Calculated properties

Task: estimate the binary-encounter-Bethe (BEB) theory on G0W0 levels//ωB97X-D3(BJ) result for gaseous PN (name: phosphorus mononitride) (remark: not checked against measurements).
Answer: total electron-impact ionization cross section Q_ion(15 eV) 0.685 Å², total electron-impact ionization cross section Q_ion(20 eV) 1.89 Å², total electron-impact ionization cross section Q_ion(30 eV) 3.51 Å², total electron-impact ionization cross section Q_ion(50 eV) 4.77 Å², total electron-impact ionization cross section Q_ion(70 eV) 4.99 Å² and total electron-impact ionization cross section Q_ion(100 eV) 4.81 Å²

Task: estimate the binary-encounter-Bethe (BEB) theory on Hartree-Fock orbitals with an ωB97M-V threshold result for gaseous NbF3Cl2 (name: dichlorotrifluoroniobium) (remark: not checked against measurements).
Answer: total electron-impact ionization cross section Q_ion(15 eV) 0.361 Å²